Calculated properties

With PBEsol, we obtain for orthorhombic Cu3LaBa2O7 (under uniaxial strain of +3% in the [001] direction) (remark: doubtful) a density of electronic states g(E) within roughly 0.4 eV on either side of the Fermi level of 0.331 states/eV per atom and a uniaxial normal stress (compression negative) of 3.892 GPa.